Simulation summary

a SrCaAg(110) slab (I4mm, no. 107) (10.7 Å film) was studied in LDA+SOC, where its work function Φ equals 2.87 eV.
Within rVV10, a sheet of MgPt$_{3}$O$_{8}$ (R-3m, no. 166) (2 layers) (remark: doubtful) is found to have a work function Φ of 7.52 eV.
Within r2SCAN meta-GGA, the (110) surface of TiSe (Pnma) (9.0 Å film) is found to have a work function Φ of 4.03 eV.
Within HISS, an InSn(001) slab (Pmmn, no. 59) (13.4 Å film) is found to have a work function Φ of 4.28 eV.
Within DFT (PBEsol), a (100) film of HfNbAg (about 8 Å thick, with Au for the outermost Ag) is found to have a work function Φ of 3.86 eV.
Within DFT-LDA, a Ta$_{5}$W$_{6}$Mo(001) slab (Immm, no. 71) (6.8 Å film) is found to have a work function Φ of 4.61 eV.
a Fe3C-type Pt$_{3}$Si(100) slab (13.8 Å film) was studied in optB88-vdW, where its work function Φ equals 5.30 eV.
Within r2SCAN meta-GGA, a (100) film of VGeSb (about 7 Å thick (on the ordered crystal's own axes), with Nb for the outermost V) (remark: doubtful) is found to have a work function Φ of 4.29 eV.
Within HSE06 hybrid DFT, a Hf$_{2}$Ge(101) slab (I4/mcm, no. 140) (6.1 Å film) is found to have a work function Φ of 3.38 eV.
The (001) surface of Pd5Se2 (C2/c) (13.6 Å film) was studied in DFT (PBEsol), where its work function Φ equals 4.96 eV.
a ScAu$_{4}$(001) slab (I4/m, no. 87) (6.0 Å film) was studied in DFT (PBEsol), where its work function Φ equals 4.36 eV.
Within r2SCAN meta-GGA, a LaPtAuAl$_{2}$(100) slab (P4/nmm, no. 129) (6.6 Å film) is found to have a work function Φ of 3.79 eV.
Within MS1, a (11-20) film of Ti$_{2}$InN (about 9 Å thick (on the ordered crystal's own axes), with Tl for the outermost In) is found to have a work function Φ of 3.60 eV.
Within HSE06 hybrid DFT, a SrIn$_{8}$(100) slab (I4/mmm, no. 139) (14.7 Å film) is found to have a work function Φ of 3.82 eV.
a CaCuAl(100) slab (I4/mmm, no. 139) (6.5 Å film) was studied in HSE06 hybrid DFT (remark: doubtful), where its work function Φ equals 3.34 eV.
Within r2SCAN meta-GGA, a La$_{2}$AgSi$_{3}$(11-20) slab (P-6m2, no. 187) (4.2 Å film) is found to have a work function Φ of 3.35 eV.
A (010) film of Ti$_{2}$Nb$_{2}$In (about 11 Å thick (on the ordered crystal's own axes)) was studied in HSE06 hybrid DFT, where its work function Φ equals 4.09 eV.
an IrCo$_{2}$NiGa$_{4}$(11-20) slab (R-3m, no. 166) (6.2 Å film) was studied in HISS (remark: doubtful), where its work function Φ equals 4.74 eV.
a Ba$_{4}$PtAg$_{2}$(110) slab (C2/m, no. 12) (4.5 Å film) was studied in optB88-vdW, where its work function Φ equals 2.51 eV.
a V$_{2}$Pd$_{3}$(110) slab (I4/mmm, no. 139) (3.8 Å film) was studied in r2SCAN meta-GGA, where its work function Φ equals 4.47 eV.
Within HSE06 hybrid DFT, a Ti$_{2}$WCu(110) slab (P4/mmm, no. 123) (6.7 Å film) is found to have a work function Φ of 4.48 eV.
Within r2SCAN meta-GGA, a TaRh$_{3}$(0001) slab (P6$_{3}$/mmc, no. 194) (8.8 Å film) is found to have a work function Φ of 4.93 eV.
Within vdW-DF2, a CaPdIn$_{2}$(001) slab (Cmcm, no. 63) (11.6 Å film) is found to have a work function Φ of 4.02 eV.
Within HSE06 hybrid DFT, a (010) film of Sc$_{2}$ZrNiAu$_{2}$Al$_{3}$ (about 12 Å thick ({10-10} on the underlying hexagonal axes)) is found to have a work function Φ of 3.89 eV.
a WNiAl(100) slab (Cmmm, no. 65) (8.1 Å film) was studied in r²SCAN+rVV10, where its work function Φ equals 4.59 eV.
a vanadyl molybdate(010) slab (Cm, no. 8) (9.3 Å film) was studied in HSE06 hybrid DFT, where its work function Φ equals 5.11 eV.
a trinickel aluminide(100) slab (Pmmn, no. 59) (6.1 Å film) was studied in WC, where its work function Φ equals 4.90 eV.
A (100) film of TiPt5 (about 10 Å thick, with Ir for the outermost Pt) was studied in HSE06 hybrid DFT, where its work function Φ equals 5.32 eV.
The (101) surface of Sc3PdGa2 (P4/mmm) (6.3 Å film) was studied in r2SCAN meta-GGA, where its work function Φ equals 3.92 eV.
Within r²SCAN+D4, the (11-20) surface of Ba5Sr2 (R-3m) (6.8 Å film) is found to have a work function Φ of 2.38 eV.
a Hf$_{2}$TaNbGe$_{2}$(001) slab (Immm, no. 71) (22.0 Å film) was studied in DFT (PBEsol), where its work function Φ equals 3.29 eV.
Within HSE06 hybrid DFT, a (100) film of PdCu$_{3}$ (about 7 Å thick, with Li for the outermost Cu) is found to have a work function Φ of 3.47 eV.